α-quartz SiO2 in No. 154, As_Si-C_Si associate, C1-symmetric defect with net charge +1; PBEsol at r2SCAN's lattice; mean C–O distance (defect C to 3 O neighbours): 1.290 Å